According to rev-vdW-DF2, the band of the antisymmetric stretch of H bonded to B and Si (mixed with the symmetric stretch of H bonded to B and Si; one mode per cell) at the reacting site after the step B2H6(g) → BH3* + BH3(g) (at the two atoms of one dimer (bare Si and bare Si)) on Si(001)-2×1 with all other surface sites capped by H (cell area 2.4 nm²) (remark: not checked against measurements; the product may have lower forms) has an infrared intensity (per cell, field normal to the surface) of 1.9 km/mol. According to GGA-PBEsol, the band of the bend of OH bonded to two Al (the 3rd highest in wavenumber of 3 such; one mode per cell) at the reacting site after the step O-H* + Hf(OMe)4 → O-Hf(OMe)3* + MeOH on hydroxyl-terminated α-Al2O3(0001) (15.3 μ-OH/nm²) (cell area 1.4 nm²) (remark: not checked against measurements; the product may have lower forms) has an infrared intensity (per cell, field normal to the surface) of 37 km/mol. According to GGA-PBEsol, the band of the bend of OH bonded to three Hf (mixed with the bend of OH bonded to two Hf; the higher in wavenumber of 2 such; one mode per cell) at the reacting site after the step O-H* + HfCl4 → O-HfCl3* + HCl on HfO2(001) (monoclinic, hydroxylated, 7.6 bridging OH/nm²) (cell area 1.1 nm²) (remark: not checked against measurements; the product may have lower forms) has an infrared intensity (per cell, field normal to the surface) of 52 km/mol. According to r2SCAN+rVV10, the band of the C-C stretch of CH bonded to two C (mixed with the bend of CH bonded to two C; skeletal bend at Si bonded to C and three O; the 3rd highest in wavenumber of 4 such; one mode per cell) at the reacting site after the step O-H* + SiPh(OMe)3 → O-SiPh(OMe)2* + MeOH on OH-terminated amorphous SiO2 (4.1 OH nm⁻²) (cell area 1.5 nm²) (remark: not checked against measurements; one small patch, and a learned potential made the glass; the product may have lower forms) has an infrared intensity (per cell, field normal to the surface) of 0.0 km/mol. At the GGA-PBEsol level, the band of the O-H stretch of OH bonded to three Zn (one mode per cell) at the reacting site after the step O-H* + SiMe3(NMe2) → O-SiMe3* + HNMe2 on hydroxylated wurtzite ZnO(0001), with 5.6 bridging OH per nm² (1.1 nm² cell) (remark: not checked against measurements; the slab has an unscreened polarization field; the product may have lower forms; rough, from few k-points) shows an infrared intensity (per cell, summed over both in-plane directions) of 41 km/mol. According to GGA-PBEsol, the band of the bend of NH bonded to Al and N (one mode per cell) at the reacting site after the step N2H4(g) → N2H3* + H* (at two bonded surface atoms (bare Al and bare N)) on clean AlN(10-10) (cell area 1.2 nm²) (remark: not checked against measurements; the product may have lower forms) has an infrared intensity (per cell, field normal to the surface) of 1.8 km/mol. According to rev-vdW-DF2, the band of the umbrella of CH3 bonded to Si (2 modes per cell) at the reacting site after the step N-H* + SiMe2(NMe2)2 → N-SiMe2(NMe2)* + HNMe2 on β-Si3N4(0001) with 6.0 NH2 and 6.0 NH per nm² (1.5 nm² cell) (remark: not checked against measurements; the product may have lower forms) has an infrared intensity (per cell, field normal to the surface) of 3.6 km/mol. At the GGA-PBEsol level, the band of the C-H stretch of CH2 bonded to C and N (the higher in wavenumber of 2 such; one mode per cell) at the reacting site after the step O-H* + Hf(NEtMe)4 → O-Hf(NEtMe)3* + HNEtMe on Ge(100)-(2×1), with one OH and one H on each dimer, and every OH on the same side of the row (1.3 nm² cell) (remark: not checked against measurements; the product may have lower forms; rough, from few k-points) shows an infrared intensity (per cell, summed over both in-plane directions) of 8.4 km/mol. At the GGA-PBEsol level, the band of the Hf-Cl stretch of Cl bonded to Hf (the higher in wavenumber of 2 such; one mode per cell) at the reacting site after the step HfCl4 → HfCl3* + Cl* on bare GaAs(110) (cell area 1.4 nm²) (remark: not checked against measurements; the product may have lower forms; rough, from few k-points) shows an infrared intensity (per cell, summed over both in-plane directions) of 34 km/mol. According to r2SCAN+rVV10, the band of the bend of OH bonded to Ga (mixed with the bend of OH bonded to two Ga; the 3rd highest in wavenumber of 4 such; one mode per cell) on hydroxylated β-Ga2O3(010), with 5.8 terminal OH and 5.8 bridging OH per nm² (1.4 nm² cell) (remark: not checked against measurements; noisy force constants) has an infrared intensity (per cell, field normal to the surface) of 23 km/mol. According to GGA-PBEsol, the band of the up-and-down vibration of H bonded to three Ru (mixed with the in-plane vibration of H bonded to three Ru; one mode per cell) at the reacting site before the step Me* + H* → CH4 (earlier: CH4 dissociates at a bond to H) on clean (0001) surface of ruthenium (cell area 1.0 nm²) (remark: not checked against measurements) has an infrared intensity (per cell, field normal to the surface) of 0.0 km/mol.